[DD-RSH-CAM] zircon-type hafnium silicate, point defect Ni_Si: closest nickel–oxygen distance, charge state +1 = 1.71 Å, off-center displacement of Ni (charge state +1) = 0.25 Å, closest nickel–oxygen distance, charge state 0 = 1.74 Å, off-center displacement of Ni (charge state 0) = 0.18 Å, closest nickel–oxygen distance, charge state -1 = 1.78 Å, off-center displacement of Ni (charge state -1) = 0.00 Å